First-principles data

Formula  Method  Remark  Result
PtSb(10-10) (P6₃/mmc)/SiSe₂(010) (Ibam) junction  r²SCAN+rVV10  this method failed a lab check: work of separation  work of separation per unit area 0.27 J/m2
film of Cu(111) on KCl(001)  r²SCAN+rVV10  this method failed a lab check: a work of adhesion's change between two substrates  interface separation energy 0.39 J/m2; work of adhesion Wad (at most 2γ_metal) 0.39 J/m2; wetting angle θ 142 degrees
film of Re(0001) on WC-terminated W₂C(110)  r²SCAN+rVV10  -  interface separation energy 5.23 J/m2; work of adhesion Wad (at most 2γ_metal) 5.23 J/m2; wetting angle θ 51 degrees; interfacial spacing d 1.41 Å
InSe(0001) (P-6m2)/Rb₂HgO₂(001) (I4/mmm) junction  r²SCAN+rVV10  -  work of separation per unit area 0.20 J/m2; shortest nearest-neighbour distance across the interface 3.51 Å; interface dipole barrier 1.39 eV
PbS(100) (Fm-3m)/MgTa₂O₆(100) (P4₂/mnm) junction  r²SCAN+rVV10  -  work of separation per unit area 0.44 J/m2; shortest nearest-neighbour distance across the interface 2.38 Å; interface dipole barrier -1.40 eV
P4/mmm TiAl(110) on Pnma CoB(210)  r²SCAN+rVV10  -  work of separation per unit area 4.30 J/m2; shortest nearest-neighbour distance across the interface 2.17 Å; contact potential difference (CPD) -1.17 eV
Cu₆Sn₅(100) (C2/c)/ZrO₂(110) (Fm-3m) junction  r²SCAN+rVV10  this method failed a lab check: work of separation  work of separation per unit area 0.84 J/m2
As₂Te₃(001) (C2/m)/Ca₂Si(001) (Pnma) junction  r²SCAN+rVV10  -  work of separation per unit area 1.42 J/m2; shortest nearest-neighbour distance across the interface 2.37 Å; interface dipole barrier 1.76 eV
R-3 Pd20Te7(01-12) on Fddd TiGe2(111)  r²SCAN+rVV10  -  work of separation per unit area 2.52 J/m2; shortest nearest-neighbour distance across the interface 2.41 Å; contact potential difference (CPD) 0.27 eV
In₅Cl₉(10-11) (R-3c)/SnO₂(110) (P4₂/mnm) junction  r²SCAN+rVV10  -  work of separation per unit area 0.81 J/m2; shortest nearest-neighbour distance across the interface 2.09 Å; interface dipole barrier 0.29 eV
YSi₂(11-20) (P6/mmm)/TiS₂(0001) (P-3m1) junction  r²SCAN+rVV10  this method failed a lab check: work of separation  work of separation per unit area 0.96 J/m2
ZnF₂(100) (P4₂/mnm)/BaTiO₃(110) (P4mm) junction  r²SCAN+rVV10  -  work of separation per unit area 1.78 J/m2; shortest nearest-neighbour distance across the interface 1.93 Å; interface dipole barrier 1.07 eV
HoNiSb(110) (F-43m)/GeSe(001) (Pnma) junction  r²SCAN+rVV10  -  work of separation per unit area 1.33 J/m2; shortest nearest-neighbour distance across the interface 2.29 Å; interface dipole barrier -1.06 eV
film of CuAu(101) on Ta₂C(01−11)  r²SCAN+rVV10  -  interface separation energy 2.99 J/m2; work of adhesion Wad (at most 2γ_metal) 2.81 J/m2; wetting angle θ 0 degrees; interfacial spacing d 2.10 Å
Cmcm La3TaO7(110) on P63/mmc CaIn2P2(0001)  r²SCAN+rVV10  -  work of separation per unit area 0.91 J/m2; shortest nearest-neighbour distance across the interface 2.03 Å; interface dipole barrier -0.84 eV
GaN(110) (F-43m)/Bi₄Te₃(10-14) (R-3m) junction  r²SCAN+rVV10  -  work of separation per unit area 1.37 J/m2; shortest nearest-neighbour distance across the interface 2.29 Å; interface dipole barrier 0.87 eV
AlAs(111)A (F-43m)/GaP(111)B (F-43m) junction, fit 3  r²SCAN+rVV10  -  work of separation per unit interface area 2.84 J/m2; smallest atom-to-atom distance between the two slabs 2.36 Å; interface dipole potential step -0.61 eV
I4/mmm Ba2ZnN2(101) on Fm-3m ThO2(111)  r²SCAN+rVV10  -  work of separation per unit area 0.41 J/m2; shortest nearest-neighbour distance across the interface 2.85 Å; interface dipole barrier -0.45 eV
Ge₂Sb₂Te₅(0001) (P-3m1)/ZrO₂(101) (P4₂/nmc) junction  r²SCAN+rVV10  -  work of separation per unit area 0.33 J/m2; shortest nearest-neighbour distance across the interface 3.21 Å; interface dipole barrier -0.12 eV
Im-3m Cr(100) on Pm-3m Ti3AlC(100)  r²SCAN+rVV10  -  work of separation per unit area 4.75 J/m2; shortest nearest-neighbour distance across the interface 2.00 Å; contact potential difference (CPD) -0.53 eV
PrMg(110) (Pm-3m)/GaN(11-20) (P6₃mc) junction  r²SCAN+rVV10  this method failed a lab check: work of separation  work of separation per unit area 2.21 J/m2
TiSi₂(010) (Cmcm)/Bi₂In₄S₉(100) (P2₁/m) junction  r²SCAN+rVV10  this method failed a lab check: work of separation  work of separation per unit area 1.22 J/m2
Mo₅Si₃(101) (I4/mcm)/ZnPdF₆(01-12) (R-3) junction  r²SCAN+rVV10  this method failed a lab check: work of separation  work of separation per unit area 3.83 J/m2
SrMg(110) (Pm-3m)/Co₂Si(100) (Pnma) junction  r²SCAN+rVV10  -  work of separation per unit area 2.75 J/m2; shortest nearest-neighbour distance across the interface 2.59 Å; contact potential difference (CPD) -1.88 eV